First-principles data

Q: What does r2SCAN meta-GGA give for rhombohedral Al2InScO6 (R3)?
A: The density is 5.16 g/cm³, the energy above competing phases is 61 meV/atom and the cohesive energy is 6.09 eV/atom.

Q: What does r2SCAN+rVV10 give for CaLa7Si8Te24 (R3)?
A: The density is 5.04 g/cm³, the energy above competing phases is 113 meV/atom, the cohesive energy is 4.14 eV/atom and the states at Fermi level is 0.49 per eV per atom.

Q: What does r2SCAN meta-GGA give for triclinic Hf3Zn8Mg24Li4O40 (P1)?
A: The density is 5.04 g/cm³.

Task: estimate the r2SCAN meta-GGA result for triclinic V2Cr2Tl3KCl10F2 (P1).
Answer: density 4.22 g/cm³, energy above competing phases 21 meV/atom and cohesive energy 3.63 eV/atom

Task: estimate the r2SCAN meta-GGA result for monoclinic InHgKRb2TeS3 (P21/c).
Answer: density 4.19 g/cm³, energy above competing phases 18 meV/atom and cohesive energy 2.86 eV/atom

Task: estimate the r2SCAN meta-GGA result for Mg6B14O26(SO4) (R3).
Answer: density 2.96 g/cm³, energy above competing phases 34 meV/atom and cohesive energy 6.25 eV/atom

Task: estimate the r2SCAN meta-GGA result for tetragonal V2TaSi (P42/mmc).
Answer: density 9.06 g/cm³, energy above competing phases 173 meV/atom, cohesive energy 5.86 eV/atom and states at Fermi level 1.10 per eV per atom

Experimentally, Nb2C (Fe2N type, P63/mmc) has a density of 7800 kg/m³, or 7.8 g/cm³. Experimentally, Nb2C (hexagonal, P63/mmc) has a cohesive energy of 8.1 eV per atom (atomization energy from thermochemical data at 298 K).
Q: What does r2SCAN meta-GGA give for β-niobium hemicarbide (P-31m)?
A: The density is 7.80 g/cm³, the energy above competing phases is 21 meV/atom, the cohesive energy is 7.40 eV/atom and the states at Fermi level is 0.37 per eV per atom.

Q: What does r2SCAN meta-GGA give for NaInO2 (R-3m)?
A: The density is 5.70 g/cm³, the energy above competing phases is -171 meV/atom and the cohesive energy is 4.17 eV/atom.

Task: estimate the r2SCAN+rVV10 result for monoclinic InHfB (C2/m).
Answer: density 10.50 g/cm³, cohesive energy 5.82 eV/atom and states at Fermi level 0.429 per eV per atom

Task: estimate the r2SCAN meta-GGA result for triclinic CsMg2RhTa3O12H (P-1).
Answer: density 6.63 g/cm³, energy above competing phases 48 meV/atom and cohesive energy 6.09 eV/atom

Q: What does r2SCAN meta-GGA give for tetragonal PdLaAsO (P4/nmm)?
A: The density is 7.42 g/cm³, the energy above competing phases is 174 meV/atom, the cohesive energy is 5.32 eV/atom and the states at Fermi level is 0.21 per eV per atom.

Task: estimate the r2SCAN+rVV10 result for monoclinic BiGaB2O6 (C2).
Answer: density 5.43 g/cm³, energy above competing phases 53 meV/atom and cohesive energy 5.71 eV/atom

Task: estimate the r2SCAN meta-GGA result for orthorhombic AlPS (Pnma).
Answer: density 2.32 g/cm³, energy above competing phases 118 meV/atom and cohesive energy 4.05 eV/atom

Q: What does r2SCAN+rVV10 give for monoclinic ZnLi4Ge2Te3S4 (C2)?
A: The density is 3.80 g/cm³, the energy above competing phases is 31 meV/atom and the cohesive energy is 3.40 eV/atom.

Q: What does r2SCAN+U+rVV10 give for CuTcO4 (P63mc)?
A: The density is 4.73 g/cm³ and the energy above competing phases is 51 meV/atom.